Computed values

GGA-PBEsol gives AuIn2 (I4/mcm, tetragonal) a density of 10.93 g/cm³, a mean distance to the nearest neighbour of 2.900 Å and a mean distance from Au to its 10 nearest neighbours of 2.912 Å. When AuIn2 (Fm-3m) is measured, the density is 10.3 g/cm³.